Simulation summary

Q: What does PBE give for Hg₃TeI₄ (R3m, no. 160)?
A: The net magnetic moment μ is 0.00 μB/atom.

Q: What does HSE06 give for Ba₂HfF₈ (Pnma, no. 62)?
A: The net magnetic moment μ is 0.00 μB/atom.

Q: What does r2SCAN give for ScV6Ge6 (P6/mmm)?
A: The net magnetic moment μ is 0.00 μB/atom.

Q: What does r2SCAN give for KCo₂SeS (I4mm, no. 107) (remark: the magnetic order is undecided)?
A: The net magnetic moment μ is 0.00 μB/atom.